Simulation summary

Calculations on Ru$_{2}$CoPt$_{4}$Al in P4/mmm, No. 123 (keeping the Ru$_{2}$CoPt$_{4}$Cu lattice) with HISS yield a net spin moment of 0.8 Bohr magnetons per atom.
Calculations on VCu$_{3}$ in P6$_{3}$/mmc, No. 194 with DFT-PBEsol (remark: not the ground state) yield a net spin moment of 0.4 Bohr magnetons per atom.